Computed values

Calculations on the (010) facet of tin bismuth selenide (SnBiSe₃) (#11) (8.1 Å film) with DFT-HSE06 yield a calculated min. direct gap of 1.654 eV. Calculations on the (11-20) surface of SrMnTeO6 (P312) (5.1 Å film) with DFT-r2SCAN yield a surface energy of 1.20 J m⁻². With SevenNet-0 (machine-learned potential), we obtain for Ti3Co (Imm2) (remark: doubtful: it relaxed to a cell whose proportions differ from the given one's by over 8%; without LO-TO splitting) a highest phonon wavenumber at q = 0 (without LO–TO splitting) of 207 1/cm. With rMS-RPBEl, we obtain for the (100) facet of titanium vanadium carbide (TiVC) (#119) (8.2 Å film) a work function Φ of 3.50 eV. With optB88-vdW, we obtain for P incorporated on the S sublattice (site 2 of 4) in Hf₂S₂SeTe (#1) (1 in 8) (remark: doubtful: it includes the strain energy of another functional's geometry) a substitutional energy of 2.28 eV. With DFT-HSE06, we obtain for NaLi₂Lu₃Rh₃Sb₃ (#44) a calculated electronic band gap of 0.81 eV. With EAM (force field), we obtain for Pd₄Mg₃Al intermetallic (#229) a maximum zone-centre vibrational frequency of the computational cell of 337.7 1/cm and a ΔE_mix vs. Pm-3m PdAl and Pm-3m PdMg of 1.107 meV atom⁻¹. Calculations on Ir incorporated on the Si sublattice in β-cristobalite SiO₂ (#122) (25% Ir) with DFT-PBEsol yield a cell spin magnetic moment of 1 Bohr magnetons and a maximum site-projected spin moment of 0.460 Bohr magnetons. With DFT-PBEsol, we obtain for SrRu₂GeAs (#107) a lowest zone-center optical phonon frequency (negative if imaginary) of 121.0 1/cm. Calculations on Al₂CS (#122) with DFT-HSE06 yield an electron band mass of 0.31 m_0. With DFT-PBEsol, we obtain for MnAu₄Zn₃ intermetallic (#123) (remark: not the ground state) a magnetic moment per atom of 0.50 μ_B/atom. Calculations on potassium rhodium fluoride (KRhF₆) (#166) with DFT-r2SCAN yield a cell length a of 7.491 Å, a lattice constant c of 7.190 Å, a theoretical density of 3.649 g/cm³, an average nearest-neighbor distance of 1.989 Å and a shortest nearest-neighbor distance of 1.872 Å. Calculations on Sb incorporated on the Ir sublattice in calcium iridium copper nitride (Ca₂IrCuN) (#123) (1 in 6) with optB88-vdW yield a DOS within ~0.4 eV of E_F of 0.336 states/eV per atom. With DFT-HSE06, we obtain for a (100)-oriented Ag₃AsS₄ surface (#121) (11.3 Å film) a calculated min. direct gap of 2.215 eV. Calculations on the (11-20) surface of InGa3P3Sb (P3m1) (10.1 Å film) with DFT-PBEsol yield a calculated min. direct gap of 0.990 eV. Calculations on the (010) facet of barium strontium rhodium oxide (BaSr₂RhO₅) (#71) (5.9 Å film) with DFT-PBEsol yield a work function Φ of 3.55 eV. With DFT-r2SCAN, we obtain for Ru₄Rh₅ intermetallic (#139) a DOS within ~0.2 eV of E_F of 0.905 states/eV per atom. Calculations on the (010) surface of PtAu5 (Cmmm) (6.0 Å film) with DFT-HSE06 yield a work function Φ of 4.90 eV. Calculations on MnRh2Ga (Fm-3m) with DFT-r2SCAN yield a DOS within ~0.4 eV of E_F of 0.578 states/eV per atom, a near-E_F spin polarization of 59.24 % and a maximum site-projected spin moment of 3.849 Bohr magnetons. Calculations on the neutral Fe vacancy in FePt₆Cu intermetallic (#225) (32-atom cell) with DFT-HSE06 (remark: not the ground state) yield a DOS within ~0.4 eV of E_F of 0.612 states/eV per atom, a near-E_F spin polarization of -4.06 % and a maximum site-projected spin moment of 3.781 Bohr magnetons. With DFT-r2SCAN, we obtain for a neutral Si vacancy (site 2 of 2) in SnSi2Ge3 (P63mc) (36-atom cell, from the pure elements) an energy of formation of 0.86 eV. Calculations on Ba₅Sr₂Ca₅ intermetallic (#12) with DFT-r2SCAN yield a DOS within ~0.4 eV of E_F of 1.396 states/eV per atom. With DFT-PBEsol, we obtain for the (110) facet of MnFe₃PtNi₃ intermetallic (#99) (7.3 Å film) a magnetic moment per atom of 1.82 μ_B/atom. Calculations on the (010) facet of Ti₃Ru intermetallic (#71) (4.4 Å film) with DFT-r2SCAN yield a surface energy of 2.14 J m⁻².